Simulation summary

Compound & Symmetry & Theory & Result \\
\hline
LaRhF6 & R-3 & r2SCAN meta-GGA & avg. Bader vol. (La) 19.4 Å3; avg. Bader vol. (Rh) 11.9 Å3; avg. Bader vol. (F) 15.4 Å3 \\
tetragonal Cs$_2$PbSnI$_6$ & P4/mmm, no. 123 & r2SCAN+rVV10 & avg. Bader vol. (Cs) 47.0 Å3; avg. Bader vol. (Pb) 24.9 Å3; avg. Bader vol. (Sn) 23.7 Å3; avg. Bader vol. (I) 55.1 Å3 \\
Pt2Zn & Pnma & r2SCAN meta-GGA & avg. Bader vol. (Pt) 17.0 Å3; avg. Bader vol. (Zn) 9.9 Å3 \\
Ba4Pt3Cu & Pmm2 & r2SCAN meta-GGA & avg. Bader vol. (Ba) 28.7 Å3; avg. Bader vol. (Pt) 33.5 Å3; avg. Bader vol. (Cu) 26.4 Å3 \\
orthorhombic CaMgPt$_2$ & Pmmm, no. 47 & r2SCAN meta-GGA & avg. Bader vol. (Ca) 12.3 Å3; avg. Bader vol. (Mg) 5.3 Å3; avg. Bader vol. (Pt) 27.3 Å3 \\
hexagonal UTaB$_4$ & P6/mmm, no. 191 & r2SCAN meta-GGA & avg. Bader vol. (U) 16.7 Å3; avg. Bader vol. (Ta) 11.3 Å3; avg. Bader vol. (B) 8.1 Å3 \\
M'-europium orthotantalate & - & r2SCAN meta-GGA & avg. Bader vol. (Eu) 14.3 Å3; avg. Bader vol. (Ta) 9.5 Å3; avg. Bader vol. (O) 13.1 Å3 \\
monoclinic C$_6$H$_{16}$Cl$_2$N$_2$O$_3$ & P2$_1$, no. 4 & r2SCAN+rVV10 & avg. Bader vol. (C) 6.8 Å3; avg. Bader vol. (H) 4.1 Å3; avg. Bader vol. (O) 15.5 Å3; avg. Bader vol. (N) 11.6 Å3; avg. Bader vol. (Cl) 33.9 Å3 \\
C12H22N2O2S2 & P-1 & r2SCAN+rVV10 & avg. Bader vol. (C) 8.0 Å3; avg. Bader vol. (H) 5.9 Å3; avg. Bader vol. (O) 16.8 Å3; avg. Bader vol. (N) 11.0 Å3; avg. Bader vol. (S) 26.8 Å3 \\
orthorhombic ZrV$_3$C & Pnma, no. 62 & r2SCAN meta-GGA & avg. Bader vol. (Zr) 15.4 Å3; avg. Bader vol. (V) 12.7 Å3; avg. Bader vol. (C) 11.6 Å3 \\
hexagonal Y$_2$Pt$_3$Al & P6$_3$/mmc, no. 194 & r2SCAN meta-GGA & avg. Bader vol. (Y) 14.6 Å3; avg. Bader vol. (Pt) 24.5 Å3; avg. Bader vol. (Al) 8.1 Å3 \\
rhombohedral YPd$_4$CuZn$_2$ & R$\bar{3}$m, no. 166 & r2SCAN meta-GGA & avg. Bader vol. (Y) 14.5 Å3; avg. Bader vol. (Pd) 18.9 Å3; avg. Bader vol. (Cu) 11.3 Å3; avg. Bader vol. (Zn) 12.7 Å3 \\
trigonal tungsten sulfoselenide & P$\bar{3}$m1, no. 164 & r2SCAN+rVV10 & avg. Bader vol. (W) 13.4 Å3; avg. Bader vol. (Se) 23.2 Å3; avg. Bader vol. (S) 21.5 Å3 \\
C16H26Cl2N4O4Pt & P-1 & r2SCAN+rVV10 & avg. Bader vol. (N) 9.5 Å3; avg. Bader vol. (H) 6.1 Å3; avg. Bader vol. (Pt) 13.3 Å3; avg. Bader vol. (C) 8.0 Å3; avg. Bader vol. (O) 16.0 Å3; avg. Bader vol. (Cl) 32.7 Å3 \\
SrNi2(PO4)2 & P-1 & r2SCAN+U & avg. Bader vol. (Sr) 16.8 Å3; avg. Bader vol. (Ni) 9.2 Å3; avg. Bader vol. (P) 2.8 Å3; avg. Bader vol. (O) 13.7 Å3 \\
perovskite neodymium scandate & - & r2SCAN meta-GGA & avg. Bader vol. (Nd) 16.3 Å3; avg. Bader vol. (Sc) 8.1 Å3; avg. Bader vol. (O) 13.5 Å3 \\
monoclinic Cs$_4$Hf$_3$Se$_{14}$ & C2/c, no. 15 & r2SCAN+rVV10 & avg. Bader vol. (Cs) 38.1 Å3; avg. Bader vol. (Hf) 13.2 Å3; avg. Bader vol. (Se) 33.5 Å3 \\
trigonal KGaUBr$_6$ & P$\bar{3}$1c, no. 163 & r2SCAN+U & avg. Bader vol. (K) 23.5 Å3; avg. Bader vol. (Ga) 24.4 Å3; avg. Bader vol. (U) 20.4 Å3; avg. Bader vol. (Br) 43.9 Å3 \\
orthorhombic ZrNiSb & Pnma, no. 62 & r2SCAN meta-GGA & avg. Bader vol. (Zr) 15.3 Å3; avg. Bader vol. (Ni) 14.7 Å3; avg. Bader vol. (Sb) 23.4 Å3 \\
orthorhombic RbGe$_3$As$_3$ & Pnma, no. 62 & r2SCAN+rVV10 & avg. Bader vol. (Rb) 28.8 Å3; avg. Bader vol. (Ge) 21.1 Å3; avg. Bader vol. (As) 30.2 Å3 \\
orthorhombic Y$_3$RuN & Cmcm, no. 63 & r2SCAN meta-GGA & avg. Bader vol. (Y) 16.9 Å3; avg. Bader vol. (Ru) 33.8 Å3; avg. Bader vol. (N) 16.2 Å3 \\
monoclinic Sr$_3$Pt$_4$In$_2$ & C2/m, no. 12 & r2SCAN meta-GGA & avg. Bader vol. (Sr) 19.7 Å3; avg. Bader vol. (Pt) 29.1 Å3; avg. Bader vol. (In) 23.6 Å3 \\
monoclinic La$_6$Sb$_5$S & C2/m, no. 12 & r2SCAN+rVV10 & avg. Bader vol. (La) 24.3 Å3; avg. Bader vol. (Sb) 43.9 Å3; avg. Bader vol. (S) 33.3 Å3 \\
rhombohedral LaCrAs$_2$ & R$\bar{3}$m, no. 166 & r2SCAN meta-GGA & avg. Bader vol. (La) 21.9 Å3; avg. Bader vol. (Cr) 12.6 Å3; avg. Bader vol. (As) 27.2 Å3 \\